Computed values

monoclinic HfO2 in P21/c, monoclinic, F_O-La_Hf pair, charge -1, spin 1/2, on the O site with 3 Hf at a mean 2.08 Å, about C1 symmetry, nucleus: F with 2 Hf at 2.12 to 2.20 Å, 1 La at 2.34 Å and 1 O at 2.42 Å, part of the defect, 2.12 Å from the atom with the most spin
functional: HSE06
remark: this charge is never the stable one
site spin magnetisation (Voronoi-cell integration): 0.011 electrons
integrated p spin density inside the atomic PAW sphere: 0.001 electrons

hexagonal La2O3, N_O-Zr_La pair, charge +1, spin 1/2, on the O site with 6 La at a mean 2.73 Å, about C1 symmetry, nucleus: La with 6 O at 2.35 to 2.72 Å and 1 N at 2.76 Å, 2.76 Å from the atom with the most spin
functional: DD-PBE0 on HSE06 geometries
remark: this charge is never the stable one
site spin magnetisation (Voronoi-cell integration): -0.002 electrons

4H-SiC in P63mc, hexagonal, point defect Au_Si, 4H polytype, charge -2, spin 1/2, on the hexagonal site of Si, about Cs symmetry, nucleus: C with 4 Si at 1.87 to 1.90 Å, 4.79 Å from the atom with the most spin, mean of 4 alike
functional: r2SCAN on HSE06 geometries
site spin magnetisation (Voronoi-cell integration): 0.011 electrons